BaSb2O6 [Cmcm, #63]; DFT-r2SCAN; rigidity modulus: 78 GPa; elastic modulus (E): 197 GPa